TASK predicts that V_Si with 3 H atoms added, near the interface of Si4O5N2 on Si(001) (1.0 Å into the Si from interface 1) (remark: one site in one model; the same calculation in HSE06 missed its lab check) has a transition level above valence band of Si (+1/0) of 0.18 eV and a transition level above valence band of Si (0/-1) of 0.84 eV.
r2SCAN gives a complex of one nitrogen vacancy and 2 hydrogen atoms near the interface of Si3N4 on Si(001) (0.3 Å into the amorphous Si3N4 from interface 1) (remark: one site in one model; one charge is only metastable; the glass itself may hold the carrier; the passivant doesn't stay bonded at the defect; a nearby site is lower; a lower state of another sort isn't counted; includes a wider rearrangement of the stack; the same calculation in HSE06 missed its lab check) a transition level above valence band of Si (+1/0) of 1.56 eV and a transition level above valence band of Si (0/-1) of -0.19 eV.
HSE06 gives interstitial H in the HfO2/Si(001) interface region (0.1 Å into the amorphous HfO2 from interface 2, the lower (001) face of Si against HfO2, bonded to 1 O at charge +1, bonded to 1 H at charge -1) (remark: one site in one model; the defect moves or rebonds away from this site; its depth differs with its charge; this method missed its lab check) a transition level above valence band of Si (+1/-1) of 0.99 eV, a transition level below conduction band of Si (+1/-1) of 0.14 eV, a transition level above valence band of amorphous HfO2 (+1/-1) of 3.85 eV and a transition level below conduction band of amorphous HfO2 (+1/-1) of 1.70 eV.
HSE06 predicts that an O vacancy with added NH near the interface of HfO2/SiO2 on Si(001) (model 2) (0.0 Å into the Si from interface 1, the upper (001) face of Si against SiO2) (remark: one site in one model; one charge is only metastable; the passivant doesn't stay bonded at the defect; this method missed its lab check) has a transition level above valence band of Si (+1/0) of -1.71 eV, a transition level above valence band of Si (0/-1) of 2.86 eV, a transition level above valence band of Si (0/-2) of 2.07 eV and a transition level above valence band of Si (-1/-2) of 1.28 eV.